First-principles data

When tetragonal SrRh2Sn2 intermetallic in I4/mmm is calculated with MS-PBEl (remark: doubtful: it includes the strain energy of another functional's geometry), the formation energy is -0.6 eV atom⁻¹. When monoclinic V5Al2 intermetallic in C2/m is calculated with HSE (remark: doubtful: it includes the strain energy of another functional's geometry), the formation energy is -0.2 eV atom⁻¹. We ran MACE-MPA-0 (machine-learned potential) on monoclinic PtSTe in P21/m (remark: doubtful: it relaxed to a cell whose proportions differ from the given one's by over 8%) and found that its formation energy is -0.4 eV atom⁻¹. We ran PET-OMAD-S (machine-learned potential) on orthorhombic LiCd2La3Pd3 intermetallic in Amm2 and found that its formation energy is -0.6 eV atom⁻¹. We ran OFR2 on cubic MgRh2In intermetallic in Fm-3m (remark: doubtful: it includes the strain energy of another functional's geometry) and found that its formation energy is -0.5 eV atom⁻¹. When monoclinic Ba2FeCu3Ga10 intermetallic in Cm is calculated with r²SCAN (remark: doubtful: it includes the strain energy of another functional's geometry), the formation energy is -0.3 eV atom⁻¹. When monoclinic CuPS3 in C2/m is calculated with MACE-MPA-0 (machine-learned potential), the formation energy is -0.2 eV atom⁻¹. When tetragonal Mg5Cu4Zn intermetallic in P4/mmm is calculated with MACE-MPA-0 (machine-learned potential), the formation energy is -0.1 eV atom⁻¹. When rhombohedral Sc4RhPt2Zn intermetallic in R-3m is calculated with HSE (remark: doubtful: it includes the strain energy of another functional's geometry), the formation energy is -1.1 eV atom⁻¹. We ran PET-OMAD-S (machine-learned potential) on tetragonal Y5PtZn4 intermetallic in P4/mmm and found that its formation energy is -0.5 eV atom⁻¹. When BaCa3Sb2O in I4mm is calculated with DFT-LDA, the formation energy is -1.8 eV atom⁻¹. We ran GGA-PBEsol on hexagonal AgGa3Al intermetallic in P63mc and found that its formation energy is 0.0 eV atom⁻¹. We ran HSE06+D3(BJ) on monoclinic PdTeI2 in P21/m (remark: doubtful: it includes the strain energy of another functional's geometry) and found that its formation energy is -0.5 eV atom⁻¹. When orthorhombic barium magnesium sulfide (BaMgS2) in Pmmn is calculated with r²SCAN, the formation energy is -2.1 eV atom⁻¹. When orthorhombic copper mercury aluminum telluride (CuHg2AlTe4) in Pmn21 is calculated with HSE, the formation energy is -0.4 eV atom⁻¹. We ran GGA-PBEsol on monoclinic HfGe3O8 in P2 and found that its formation energy is -2.2 eV atom⁻¹. We ran HSE on tetragonal niobium gallium antimonide (Nb4GaSb2) in I4/mcm (remark: doubtful: it includes the strain energy of another functional's geometry) and found that its formation energy is -0.5 eV atom⁻¹. We ran SG4 on TiRu3RhAl3 in P4mm (remark: doubtful: it includes the strain energy of another functional's geometry) and found that its formation energy is -0.8 eV atom⁻¹. When tetragonal Ca4BiTe2Br in I4/mmm is calculated with HSE, the formation energy is -1.6 eV atom⁻¹. When tetragonal nickel hafnium germanide (Ni2HfGe2) in P4/nmm is calculated with r²SCAN, the formation energy is -0.5 eV atom⁻¹. When hexagonal francium arsenide (Fr3As) in P63/mmc is calculated with GGA-PBEsol, the formation energy is -0.2 eV atom⁻¹. When hexagonal tantalum gallium aluminum carbide (Ta4GaAlC2) in P-6m2 is calculated with r2SCAN-L (remark: doubtful: it includes the strain energy of another functional's geometry), the formation energy is -0.6 eV atom⁻¹. When monoclinic cadmium mercury telluride (Cd2HgTe3) in Cc is calculated with PET-OMAD-S (machine-learned potential), the formation energy is -0.3 eV atom⁻¹. We ran SevenNet-l3i5+D3(BJ) (machine-learned potential) on a 2D sheet of monoclinic Mo2S3Te in C2/m (layer number N = 1) and found that its formation energy is -0.7 eV atom⁻¹.